First-principles data

crystal & case & method & remark & distance from Mo to its nearest neighbor [angstrom] \\
\hline
Mo interstitial in a-As$_{2}$Se$_{3}$ & charge +2, mean over cells' lowest sites & r2SCAN & this method missed its lab check; a learned potential made the glass; the guest binds to a flaw of the glass in some cells & 2.33 \\